Calculated properties

| compound | symmetry | system | method | remark | result |
|---|---|---|---|---|---|
| amorphous oxide with a metal composition of In:Ga:Zn = 2:3:1 | - | Zn atom (bonded to 4 O at 1.92 to 2.08 Å), defect-free, quenched sample 8 | r2SCAN meta-GGA | such values missed their lab check; a learned potential made the glass | ⁶⁷Zn quadrupole coupling C_Q (eQV_zz/h) 14.4 MHz; EFG asymmetry parameter η 0.38 |
| Pca2₁ ZrO2 with 12.5% Ti on the cation sites | - | (001) film at 0% biaxial strain, one quasi-random Zr28Ti4O64 cell, lowest unconstrained path found for polarization reversal in 32 formula units | r²SCAN+rVV10 | - | transition-state cell volume normalised by the number of cation sites 33.52 Å^3; calculated band gap (at the transition state) 3.63 eV |
| Mo3Si | Pm-3n | dissolved Sn, rich limits set by the pure elements or spontaneous vacancies, ignoring other compounds | RPBE on r²SCAN geometries | not checked against measurements | Mo-rich equilibrium activation enthalpy of interstitial diffusion, with its most stable site as the zero of energy 9.71 eV; Si-rich equilibrium activation enthalpy of interstitial diffusion, with its most stable site as the zero of energy 8.48 eV |
| a-InGaO (In:Ga = 2:1) | - | O atom (bonded to 2 In and 1 Ga; 3.83 Å from the defect) at an O vacancy holding one H (charge -1; as H on metal; the missing O was bonded to 1 In and 2 Ga; nearest metals Ga at 1.8 Å, Ga at 2.0 Å, In at 2.4 Å, Ga at 2.8 Å and In at 3.1 Å) | r2SCAN meta-GGA | not checked against measurements; a learned potential made the glass; it may ionize in a larger cell; metals trap two of the electrons, and in HSE06 such forms are almost never as stable as charge +1; without the cell's charged background, about 0.2 eV higher per unit of positive charge; with the core hole its sign may differ | O 1s binding energy shift in the initial-state approximation, relative to the O mean in the pristine film 0.26 eV; initial-state contribution to the O 1s binding energy shift, referenced to the same atom with no defect present -0.06 eV |
| AB-type thermal ALD of Rh on the Rh(211) surface (A = Rh(hfac)(CO)2, B = HCOOH) | - | doses: 10 Pa for 2 s then 100 Pa for 10 s, with 5 s purges, hfac: hexafluoroacetylacetonate | a mean-field microkinetic model on RPBE//rev-vdW-DF2 (worse than guessing on published processes) | this model missed its lab check; every site acts as a step edge in the model; the precursor already loosens a ligand as it lands; the model has no sink for the precursor's carbon, so any that stays limits growth; self-limited growth | net Rh deposition per ALD cycle at 200 °C 4.0 atoms/nm²; net Rh deposition per ALD cycle at 300 °C 4.0 atoms/nm²; net Rh deposition per ALD cycle at 400 °C 2.5 atoms/nm² |
| a-InZnO (In:Zn = 1:5) | - | Zn atom (bonded to 4 O at 1.94 to 2.01 Å) (the higher in coupling of 2 such), defect-free, quenched sample 6 | HSE06 on r²SCAN geometries | such values missed their lab check; a learned potential made the glass; the sign means little, as η is near 1 | ⁶⁷Zn quadrupole coupling C_Q (eQV_zz/h) 19.2 MHz |
| zinc-blende GaAs | No. 216 | Rh(Ga) defect, net spin 0 μB at charge +2 and 1 μB at charge +1 | r2SCAN meta-GGA | one charge would lose its carrier to a band; such energies were too low in their lab check | vertical emission energy for radiative electron capture at charge state +2 0.89 eV; vertical absorption energy for exciting a valence band electron to the defect at charge +2 0.07 eV |
| tantalum aluminum carbide (Ta2AlC) | No. 194 | interstitial N diffusion | RPBE on rescaled r²SCAN geometries | not checked against measurements | classical energy barrier to three-dimensional migration (no ZPE) 6.00 eV; ZPE-corrected 3D migration barrier (ZPE from r2SCAN) 5.99 eV |
| cubic diamond (C) | - | (v(C)–H(i)) defect complex, net spin 2 μB at charge -1 and 1 μB at charge -2 | DD-r²SCAN | from an extrapolated curve; such barriers missed their lab check, and real ones can be far lower | classical barrier for electron capture at charge state -1 (configuration-coordinate diagram) 1.35 eV |
| reaction MoH2(EtCp)2* → MoH2(EtCp)* + (EtCp)* on Mo(110) precovered with 9.1 O per nm² | - | 1.75 nm² cell | harmonic transition-state theory on rev-vdW-DF2 | this method missed its lab check on clean surfaces' barriers; may be too fast, as any rise to the separated fragments isn't counted | log₁₀ of the reaction probability per gas-surface collision at 300 °C, without blocking by the layer 0.0 |
| amorphous In-Zn oxide (In:Zn = 2:1) | - | O atom (bonded to 3 In; 3.72 Å from the defect) at interstitial H (charge -1; as H on metal; nearest metals Zn at 1.6 Å, Zn at 2.4 Å, In at 2.7 Å, In at 3.3 Å and In at 3.4 Å) | r2SCAN meta-GGA | such values missed their lab check; a learned potential made the glass; usually not the lowest form at this charge | oxygen-17 quadrupolar coupling C_Q 4.06 MHz; EFG asymmetry parameter η 0.39 |
| short-circuited Rh(111)/Hf0.5Zr0.5O2(111)/Rh(111) capacitor with the film in the ferroelectric Pca2_1 phase | - | 6 cation planes thick, ordered alloy, fcc Rh strained to fit the film, abrupt single-domain model, polarization counted from cubic fluorite, with 1/2 O added for each outermost cation at its top interface, polarized away from the top interface | PBEsol on r²SCAN+rVV10 geometries | not checked against measurements; includes any change in the interface's reconstruction | energy relative to the stoichiometric interface (O2 reference at 0 K, uncorrected) -1.68 eV per O added |